Within r²SCAN, the (001) BiY2 surface (I4/mmm) is found to have a ΔE_ads of undissociated CH4 at the r²SCAN level of -0.16 eV.
Within r²SCAN, NaCl-type CaTe is found to have a crystal density of 4.29 g/cm^3, a formation energy with respect to competing phases of -1006 meV atom⁻¹ and a cohesive energy (E_coh) of 4.10 eV atom⁻¹. Measurements on CaTe (Fm-3m) find a density of 4.33 g/cm³ (B1) and a cohesive energy of 662 kJ/mol (heats of formation).
Within r2SCAN+rVV10, In2Bi2Se5 (P-3m1) is found to have a crystal density of 7.09 g/cm^3, a cohesive energy (E_coh) of 3.14 eV atom⁻¹ and a density of states at the Fermi level of 0.16 per eV per atom.
Pd3Sc5 (P4/mmm) was studied in r²SCAN, where its shear modulus equals 39 GPa and its modulus of elasticity equals 102 GPa.
the (112) Hf5N2 surface (C2/c) was studied in LDA, where its vacuum work function equals 4.13 eV.
Within HSE06, Zn27O26S (F-43m) is found to have a net spin moment of 0.00 μB/atom.
Within r2SCAN+rVV10, against HSE06's band edges, the point defect S_Cl in Mg(ClO4)2·2H2O (C2/m) is found to have a depth of the defect's deepest level from the nearer band edge of 1.82 eV, an acceptor ionisation energy (E_A − E_V) of 1.82 eV, a classical capture barrier of 2.01 eV and a photon energy at the acceptor emission maximum of 4.01 eV.
Cd2HgO3 (R-3m) was studied in r²SCAN, where its ε_∞ (r2SCAN) equals 5.72.
Al2Ni5Fe (Pbam) was studied in r²SCAN, where its crystal density equals 7.48 g/cm^3, its formation energy with respect to competing phases equals 16 meV atom⁻¹, its cohesive energy (E_coh) equals 4.77 eV atom⁻¹ and its density of states at the Fermi level equals 0.45 per eV per atom.
Within HSE06, Li3PS4 (I-42m) is found to have a computed bandgap energy of 4.05 eV.
Within r2SCAN+rVV10, perovskite GaGdO3 is found to have a heat of formation of -3.02 eV atom⁻¹.
Lu3SeS2 (P-3m1) was studied in r²SCAN, where its crystal density equals 9.16 g/cm^3, its formation energy with respect to competing phases equals 17 meV atom⁻¹, its cohesive energy (E_coh) equals 5.54 eV atom⁻¹ and its density of states at the Fermi level equals 0.44 per eV per atom.
NiMo2P (P2_1/m) was studied in r²SCAN, where its crystal density equals 8.71 g/cm^3, its formation energy with respect to competing phases equals 165 meV atom⁻¹, its cohesive energy (E_coh) equals 5.09 eV atom⁻¹ and its density of states at the Fermi level equals 0.67 per eV per atom.
the (001) AgPd2 surface (I4/mmm) was studied in r²SCAN, where its surface energy equals 1.44 J m⁻².
Within r²SCAN, Ir3PuB2 (P6/mmm) is found to have a B_0 of 262 GPa.
The point defect Li_i in ordered In0.5Al0.5N (Pna2_1) was studied in the study of a defect (r2SCAN, against HSE06's band edges), where its defect formation energy at mid-gap under the most favorable growth conditions equals 0.55 eV and its interstitial E_f at E_F = E_g/2 (elemental chemical potential) equals -0.39 eV.
ZnK2GeTe4 (I-42m) was studied in r²SCAN, where its heat of formation equals -0.72 eV atom⁻¹.
Within r²SCAN, Cu5Si (P-62m) is found to have a crystal elongation from the Wulff construction of 1.11, a Wulff shape flatness of 1, a surface area fraction of the dominant form on the equilibrium crystal shape of 43 %, a mean surface energy of the equilibrium morphology of 1.42 J m⁻², a formation energy of a 5 nm nanoparticle of 0.079 eV atom⁻¹ and a Wadell sphericity of the Wulff polyhedron of 0.93.
CdBaO2 (Pnma) was studied in HSE06, where its computed direct gap E_g^dir equals 2.36 eV.
Within PBE0, ScAg3La2Ca3F18 (P3) is found to have a crystal density of 5.11 g/cm^3 and a formation energy with respect to competing phases of 30 meV atom⁻¹.
Pd2LaLi3 (C2/m) was studied in r²SCAN, where its mean atomic volume equals 18.8 Å³ per atom.
IrPa3Sr8F44 (P1) was studied in r²SCAN, where its B_0 equals 28 GPa.
Within r²SCAN, Heusler InCu2Ce (remark: the magnetic order is undecided) is found to have a net spin moment of 0.22 μB/atom.
CdCu2GeTe3Se (Cm) was studied in r²SCAN, where its net spin moment equals 0.00 μB/atom.